Calculated properties

Formula & Symmetry & Case & Method & Remark & Result \\
\hline
hexagonal dihafnium sulfide (Hf2S) & #194 & rhenium-on-hafnium substitution, 1 in 16 & GGA-PBEsol & - & DOS within ~0.4 eV of E_F 0.420 states/eV per atom \\
CaTi2O4 & Cmcm & Cu substituting for Ca, 1 in 6 & GFN1-xTB (tight binding) & - & DOS within ~0.4 eV of E_F 0.879 states/eV per atom \\
orthorhombic CuAsSe & #62 & - & optB88-vdW & - & DOS within ~0.4 eV of E_F 0.132 states/eV per atom \\
L12 Ni3Fe & #221 & palladium-on-nickel substitution, 1 in 24 & GGA-PBEsol & - & DOS within ~0.4 eV of E_F 0.873 states/eV per atom; spin polarization near the Fermi level -60.11 %; total magnetization of the cell 37.62 Bohr magnetons; max. atomic spin moment m_s 2.902 Bohr magnetons \\
Ta2W2S7Se & Cm & - & r²SCAN+D3(BJ) & - & DOS within ~0.4 eV of E_F 0.266 states/eV per atom \\
Ca3Mg4La & P4/mmm & - & LDA & - & DOS within ~0.4 eV of E_F 0.884 states/eV per atom \\
hexagonal intermetallic IrZnGa & #189 & - & GGA-PBEsol & - & DOS within ~0.4 eV of E_F 0.371 states/eV per atom \\
MgAgAs-type ErNiSb & - & silicon-on-antimony substitution, 1 in 8 & HISS & doubtful: the run may have ended in a false, metastable or unconverged electronic or spin state & DOS within ~0.4 eV of E_F 0.258 states/eV per atom; spin polarization near the Fermi level -57.12 %; total magnetization of the cell 24.28 Bohr magnetons \\
Hf4GaSi & I422 & - & HSE & - & DOS within ~0.4 eV of E_F 0.511 states/eV per atom; Hill shear modulus 97.07 GPa; isotropic Young's modulus in the Voigt–Reuss–Hill (VRH) scheme 235.1 GPa; C11 247.0 GPa; C12 82.51 GPa; C13 72.56 GPa \\
tetragonal Ti2Pt2NiCuZn2 & #115 & - & r²SCAN & - & DOS within ~0.4 eV of E_F 0.674 states/eV per atom \\
cubic intermetallic LaYIrZn & #216 & lutetium-on-lanthanum substitution, 1 in 8 & r²SCAN & - & DOS within ~0.4 eV of E_F 0.537 states/eV per atom \\
tetragonal intermetallic RuCoCu2 & #123 & manganese-on-cobalt substitution, 1 in 9 & GGA-PBEsol & - & DOS within ~0.4 eV of E_F 1.119 states/eV per atom; spin polarization near the Fermi level -28.33 %; total magnetization of the cell 18.74 Bohr magnetons; max. atomic spin moment m_s 3.267 Bohr magnetons \\